Simulation summary

1. rhombohedral YSc2Ga2N5 [No. 166]: PBEsol ρ 5.823 g/cm3, average distance from each atom to its closest neighbor 2.209 Å, lattice parameter along the a axis 3.186 Å, cell parameter along the c axis 37.78 Å, ⟨d⟩ from the Ga site to its 6 NNs 2.179 Å
2. tetragonal ZrTi2 [No. 139]: PBE ρ 5.353 g/cm3, average distance from each atom to its closest neighbor 2.900 Å, lattice parameter along the a axis 2.996 Å, cell parameter along the c axis 12.92 Å, ⟨d⟩ from the Ti site to its 14 NNs 3.161 Å
3. hexagonal Ru3Co3Al2 [No. 187]: PBEsol ρ 8.944 g/cm3, average distance from each atom to its closest neighbor 2.568 Å, lattice parameter along the a axis 5.254 Å, cell parameter along the c axis 4.147 Å, ⟨d⟩ from the Ru site to its 12 NNs 2.598 Å
4. rock-salt lithium chloride, ε_biax = -2% in the (001) plane: r²SCAN ρ 2.195 g/cm3 [measured: unstrained LiCl (rock salt, Fm-3m): density 2.074 g/cm³ (300 K, X-ray density)]
5. tetragonal CsKNO8Br [No. 119]: PBE ρ 2.937 g/cm3, average distance from each atom to its closest neighbor 1.773 Å, lattice parameter along the a axis 5.600 Å, cell parameter along the c axis 14.20 Å, ⟨d⟩ from the Br site to its 4 NNs 1.650 Å
6. rhombohedral HfNb3O8 [No. 166]: PBEsol ρ 7.941 g/cm3, average distance from each atom to its closest neighbor 2.117 Å, lattice parameter along the a axis 3.584 Å, cell parameter along the c axis 32.99 Å, ⟨d⟩ from the Nb site to its 8 NNs 2.144 Å
7. trigonal KNaSn7 [No. 156]: PBE ρ 5.294 g/cm3, average distance from each atom to its closest neighbor 3.193 Å, lattice parameter along the a axis 7.058 Å, cell parameter along the c axis 6.494 Å, average distance from the Sn site to its first coordination shell 3.354 Å
8. V6NiSi [Pm-3]: PBE ρ 6.321 g/cm3, average distance from each atom to its closest neighbor 2.406 Å, lattice parameter along the a axis 4.689 Å, ⟨d⟩ from the Ni site to its 12 NNs 2.619 Å
9. monoclinic In3Ag5S4 [No. 8]: PBEsol ρ 5.612 g/cm3, average distance from each atom to its closest neighbor 2.443 Å, lattice parameter along the a axis 8.461 Å, lattice parameter b 7.152 Å, cell parameter along the c axis 10.15 Å, lattice parameter β (conventional cell) 102.7 deg
10. CoSnF6 [Fm-3m]: r²SCAN ρ 3.837 g/cm3, average distance from each atom to its closest neighbor 1.973 Å, lattice parameter along the a axis 7.963 Å, ⟨d⟩ from the Sn site to its 6 NNs 1.967 Å
11. TaTi3Si4 [Pm]: PBE ρ 6.045 g/cm3, average distance from each atom to its closest neighbor 2.492 Å, lattice parameter along the a axis 5.018 Å, lattice parameter b 3.673 Å, cell parameter along the c axis 6.512 Å, lattice parameter β (conventional cell) 90.10 deg
12. tetragonal Pd2LiBi [No. 123], ordered P4/mmm structure with 33% unlike-atom pairs: PBEsol ρ 10.41 g/cm3, average distance from each atom to its closest neighbor 2.780 Å
13. trigonal AlBN2 [No. 156]: PBEsol ρ 3.327 g/cm3, average distance from each atom to its closest neighbor 1.641 Å, lattice parameter along the a axis 2.851 Å, cell parameter along the c axis 4.665 Å, ⟨d⟩ from the B site to its 4 NNs 1.676 Å
14. MoTaW2 [P4/mmm]: PBEsol ρ 16.70 g/cm3, average distance from each atom to its closest neighbor 2.751 Å, lattice parameter along the a axis 4.490 Å, cell parameter along the c axis 3.178 Å, ⟨d⟩ from the Mo site to its 8 NNs 2.751 Å
15. SiC [P63/mmc]: r²SCAN ρ 4.006 g/cm3, average distance from each atom to its closest neighbor 2.025 Å, lattice parameter along the a axis 2.857 Å, cell parameter along the c axis 4.702 Å, minimum distance from Si to any other atom 2.025 Å [measured: SiC (phase not stated): density 3.22 g/cm³ (whisker)]
16. rhombohedral Ag2FI [No. 166]: PBE ρ 7.242 g/cm3, average distance from each atom to its closest neighbor 2.729 Å, lattice parameter along the a axis 4.313 Å, cell parameter along the c axis 15.44 Å, ⟨d⟩ from the I site to its 6 NNs 3.037 Å